Q: What does r2SCAN give for MnRuAs (manganese ruthenium arsenide) (space group Ima2, orthorhombic)?
A: The magnitude of the spin polarization at the Fermi level is 37 % and the energetic preference for ferromagnetism over the lowest-lying alternative ordering is 40 meV per magnetic atom.